First-principles data

HSE predicts that silicon replacing gallium paired with a vacancy on the indium sublattice in InGaZnO4 (P2/m, #10) (Ga and Zn ordered in rows, charge -1, spin 1/2, on the In site with 6 O at a mean 2.19 Å, about C1 symmetry, nucleus: O with 1 Zn at 2.02 Å and 2 In at 2.24 Å, with the most spin) has a smallest-magnitude principal value of the ¹⁷O hyperfine tensor of 82.2 MHz, a ¹⁷O principal hyperfine coupling constant (middle by magnitude) of 82.9 MHz, a ¹⁷O A-tensor eigenvalue of largest magnitude of -316 MHz and a core-polarization contribution to the ¹⁷O isotropic hyperfine coupling constant of 115 MHz.
HSE gives boron replacing silicon paired with the copper interstitial in α-quartz SiO2 (P3_221, #154) (charge -1, spin 1/2, about C2 symmetry, nucleus: O with 2 Si at 1.61 to 1.62 Å, 4.61 Å from the atom with the most spin, mean of 2 alike) (remark: this charge is never the stable one) a smallest-magnitude principal value of the ¹⁷O hyperfine tensor of -3.27 MHz, a ¹⁷O principal hyperfine coupling constant (middle by magnitude) of -3.36 MHz, a ¹⁷O A-tensor eigenvalue of largest magnitude of -6.83 MHz and a core-polarization contribution to the ¹⁷O isotropic hyperfine coupling constant of 0.78 MHz.
HSE predicts that F on O's site in monoclinic HfO2 (P21/c) (charge 0, spin 1/2, on the O site with 3 Hf at a mean 2.08 Å, about C1 symmetry, nucleus: O with 4 Hf at 2.12 to 2.28 Å, 2.13 Å from the atom with the most spin) has a smallest-magnitude principal value of the ¹⁷O hyperfine tensor of 2.35 MHz, a ¹⁷O principal hyperfine coupling constant (middle by magnitude) of 3.64 MHz, a ¹⁷O A-tensor eigenvalue of largest magnitude of -18.4 MHz and a core-polarization contribution to the ¹⁷O isotropic hyperfine coupling constant of 4.17 MHz.
HSE gives carbon replacing nitrogen paired with a vacancy on the nitrogen sublattice in sinoite (Si2N2O) (charge +3, spin 1/2, about C1 symmetry, nucleus: O with 2 Si at 1.61 to 1.64 Å, 2.76 Å from the atom with the most spin) a smallest-magnitude principal value of the ¹⁷O hyperfine tensor of -14.0 MHz, a ¹⁷O principal hyperfine coupling constant (middle by magnitude) of -14.0 MHz, a ¹⁷O A-tensor eigenvalue of largest magnitude of -24.5 MHz and a core-polarization contribution to the ¹⁷O isotropic hyperfine coupling constant of 2.40 MHz.
HSE predicts that iron replacing aluminum in α-Al2O3 (charge +2, spin 3/2, about C3 symmetry, nucleus: O with 3 Al at 1.90 to 2.03 Å and 1 Fe at 1.91 Å, 1.91 Å from the atom with the most spin, mean of 3 alike) has a smallest-magnitude principal value of the ¹⁷O hyperfine tensor of -5.38 MHz, a ¹⁷O principal hyperfine coupling constant (middle by magnitude) of 6.19 MHz, a ¹⁷O A-tensor eigenvalue of largest magnitude of -8.46 MHz and a core-polarization contribution to the ¹⁷O isotropic hyperfine coupling constant of -2.19 MHz.
HSE gives Au on Zn's site in wurtzite ZnO (P63mc) (charge 0, spin 1/2, about Cs symmetry, nucleus: O with 4 Zn at 1.98 to 2.00 Å, 3.02 Å from the atom with the most spin) a smallest-magnitude principal value of the ¹⁷O hyperfine tensor of -15.4 MHz, a ¹⁷O principal hyperfine coupling constant (middle by magnitude) of -15.5 MHz, a ¹⁷O A-tensor eigenvalue of largest magnitude of -31.4 MHz and a core-polarization contribution to the ¹⁷O isotropic hyperfine coupling constant of 4.20 MHz.
HSE predicts that carbon replacing oxygen paired with fluorine replacing oxygen in β-Ga2O3 (C2/m, #12) (charge 0, spin 1/2, on the O site with 3 Ga at a mean 1.91 Å and the O site with 3 Ga at a mean 1.87 Å, about C1 symmetry, nucleus: O with 3 Ga at 1.87 to 1.93 Å, 3.04 Å from the atom with the most spin) (remark: this charge is never the stable one) has a smallest-magnitude principal value of the ¹⁷O hyperfine tensor of -3.71 MHz, a ¹⁷O principal hyperfine coupling constant (middle by magnitude) of -3.88 MHz, a ¹⁷O A-tensor eigenvalue of largest magnitude of -10.6 MHz and a core-polarization contribution to the ¹⁷O isotropic hyperfine coupling constant of 1.53 MHz.
HSE gives a vacancy on the oxygen sublattice in monoclinic ZrO2 (charge +1, spin 1/2, on the O site with 3 Zr at a mean 2.09 Å, about C1 symmetry, nucleus: O with 4 Zr at 2.13 to 2.31 Å, 6.09 Å from the atom with the most spin) a smallest-magnitude principal value of the ¹⁷O hyperfine tensor of -11.2 MHz, a ¹⁷O principal hyperfine coupling constant (middle by magnitude) of -11.3 MHz, a ¹⁷O A-tensor eigenvalue of largest magnitude of -15.3 MHz and a core-polarization contribution to the ¹⁷O isotropic hyperfine coupling constant of 0.81 MHz.
HSE gives germanium replacing hafnium in HfZrO4 (Pc, #7) (polar orthorhombic phase, Hf and Zr in alternate (001) planes, charge +1, spin 1/2, about C1 symmetry, nucleus: O with 2 Hf at 2.01 to 2.24 Å and 1 Zr at 2.15 Å, 2.76 Å from the atom with the most spin) a smallest-magnitude principal value of the ¹⁷O hyperfine tensor of -0.34 MHz, a ¹⁷O principal hyperfine coupling constant (middle by magnitude) of -0.51 MHz, a ¹⁷O A-tensor eigenvalue of largest magnitude of -22.9 MHz and a core-polarization contribution to the ¹⁷O isotropic hyperfine coupling constant of 6.22 MHz.